{"formula": "YNb3O6", "sg": "P6_322", "xc": "DFT (PBE)", "mean atomic volume [Å3/atom]": 12.9}
{"formula": "Li3B2Cl9", "sg": "P-1", "xc": "r²SCAN+rVV10", "mean atomic volume [Å3/atom]": 21.4}
{"formula": "Na2ZnSiO4 (sodium zinc orthosilicate)", "sg": "Pc", "case": "ion: Na, by: vacancy, directions: 1", "xc": "a learned potential (on structures that it relaxed and DFT didn't)", "activation energy for sodium migration by the vacancy mechanism along the most favourable path, from a machine-learned interatomic potential [eV]": 0.34}
{"formula": "LiMgPtSb", "sg": "F-43m", "xc": "r2SCAN meta-GGA", "theoretical density [g/cm3]": 8.32, "cohesive energy of the solid [eV per atom]": 3.35, "electronic density of states at the Fermi level N(E_F) [per eV per atom]": 0.30}
{"formula": "ZrNiBe", "sg": "Pnma", "xc": "r2SCAN meta-GGA", "bulk modulus K [GPa]": 141}
{"formula": "(PH4)(HF2)", "sg": "P-42_1m", "xc": "r²SCAN+D4", "mean atomic volume [Å3/atom]": 9.2}
{"formula": "Ba2Ni3Te2O12", "sg": "R3", "xc": "r²SCAN+U", "mean atomic volume [Å3/atom]": 14.5}
{"formula": "Bi2OCl2F2", "sg": "P-1", "case": "(101) surface", "xc": "r²SCAN+rVV10", "surface energy [J m-2]": 0.24}
{"formula": "LiReF8", "sg": "P4/nnc", "xc": "r2SCAN meta-GGA", "heat of formation [eV per atom]": -2.35}
{"formula": "Rb2AgFeCl6", "sg": "Fm-3m", "xc": "PBE0", "total magnetic moment per atom [Bohr magnetons per atom]": 0.00}
{"formula": "CdTe (cadmium(II) telluride)", "xc": "PBEsol's bands and phonons, by Fröhlich's formula", "Fröhlich parameter max(α_e, α_h)": 0.5}
{"formula": "Mn6Ir2N", "sg": "C2/m", "xc": "r2SCAN meta-GGA", "mean atomic volume [Å3/atom]": 13.0}
{"formula": "BeHCl", "sg": "P2_1/c", "xc": "r²SCAN+rVV10", "heat of formation [eV per atom]": -0.88}
{"formula": "LaCl3 (lanthanum trichloride)", "sg": "P6_3/mmc", "xc": "r2SCAN meta-GGA", "heat of formation [eV per atom]": -2.64, "expt.": "LaCl3 (P63/m): formation enthalpy -1072.2 kJ/mol (298 K)"}
{"formula": "Ca2P3Cl", "sg": "C2/c", "xc": "r²SCANh", "calculated bandgap [eV]": 1.71}
{"formula": "NaTaN2", "sg": "R-3m", "xc": "DFT (PBE)", "heat of formation [eV per atom]": -0.90}